According to DFT-r2SCAN, PdAg2 in I4/mmm has an average Bader charge of Pd of -0.16 e and an average Bader charge of Ag of 0.08 e.
At the r²SCAN+U level, RaMnP₂O₈ in C2/m shows an average Bader charge of Ra of 1.75 e, an average Bader charge of Mn of 2.15 e, an average Bader charge of P of 3.88 e and an average Bader charge of O of -1.46 e.
At the DFT-r2SCAN level, Ga$_2$In$_6$Mg in Immm, No. 71 shows an average Bader charge of Mg of 1.32 e, an average Bader charge of In of -0.17 e and an average Bader charge of Ga of -0.15 e.
According to r²SCAN+rVV10, ZrMnCs$_2$Se$_4$ in Fddd, No. 70 has an average Bader charge of Cs of 0.81 e, an average Bader charge of Mn of 1.05 e, an average Bader charge of Zr of 1.87 e and an average Bader charge of Se of -1.14 e.
At the r²SCAN+rVV10 level, AgCuSe in Cm shows an average Bader charge of Ag of 0.22 e, an average Bader charge of Cu of 0.29 e and an average Bader charge of Se of -0.52 e.
According to r²SCAN+rVV10, Ag$_2$Ba$_5$N in Fmmm, No. 69 has an average Bader charge of Ba of 0.86 e, an average Bader charge of Ag of -1.23 e and an average Bader charge of N of -1.84 e.
According to r²SCAN+rVV10, Ba$_2$OS in R$\bar{3}$m, No. 166 has an average Bader charge of Ba of 1.46 e, an average Bader charge of O of -1.49 e and an average Bader charge of S of -1.43 e.
At the DFT-r2SCAN level, Ga$_2$PtIr in P4/mmm, No. 123 shows an average Bader charge of Ir of -0.79 e, an average Bader charge of Pt of -0.86 e and an average Bader charge of Ga of 0.83 e.
At the r²SCAN+rVV10 level, TeSe2 in R-3m shows an average Bader charge of Te of 0.88 e and an average Bader charge of Se of -0.44 e.
At the DFT-r2SCAN level, Rh₃MnH₄ in Pm3̄m shows an average Bader charge of Mn of 1.07 e, an average Bader charge of Rh of -0.08 e and an average Bader charge of H of -0.20 e.
At the DFT-r2SCAN level, V4CoGaC2 in P-6m2 shows an average Bader charge of V of 1.21 e, an average Bader charge of Co of -0.71 e, an average Bader charge of Ga of -0.63 e and an average Bader charge of C of -1.76 e.
According to r²SCAN+rVV10, C$_{12}$H$_9$Br$_3$N$_2$Zn in P$\bar{1}$, No. 2 has an average Bader charge of N of -1.35 e, an average Bader charge of H of 0.10 e, an average Bader charge of Zn of 1.10 e, an average Bader charge of C of 0.16 e and an average Bader charge of Br of -0.43 e.